{"formula": "Ti2Ni2Sn", "sg": "P42/mnm", "xc": "r2SCAN", "Sn 5p PDOS per atom integrated over occupied states": 3.2, "normalized first moment of the occupied Sn 5p projected density of states about E_F [eV]": -3.71}
{"formula": "La3HfAs4", "sg": "Cmmm", "xc": "r²SCAN+rVV10", "As 4p PDOS per atom integrated over occupied states": 3.8, "normalized first moment of the occupied As 4p projected density of states about E_F [eV]": -2.69}
{"formula": "BaGaIn2Mg", "sg": "I-4m2", "xc": "r2SCAN", "Ga 4s PDOS per atom integrated over occupied states": 1.2, "normalized first moment of the occupied Ga 4s projected density of states about E_F [eV]": -6.19, "Ga 4p PDOS per atom integrated over occupied states": 2.4, "normalized first moment of the occupied Ga 4p projected density of states about E_F [eV]": -2.70}
{"formula": "Ag2CdSSe3Sn", "sg": "Cm", "xc": "r²SCAN+rVV10", "Ag 4d PDOS per atom integrated over occupied states": 9.8, "barycentre of the filled part of the Ag 4d band referenced to the valence band edge E_v [eV]": -3.33, "Cd 4d PDOS per atom integrated over occupied states": 10, "barycentre of the filled part of the Cd 4d band referenced to the valence band edge E_v [eV]": -8.55, "Sn 5s PDOS per atom integrated over occupied states": 1.3, "barycentre of the filled part of the Sn 5s band referenced to the valence band edge E_v [eV]": -8.58}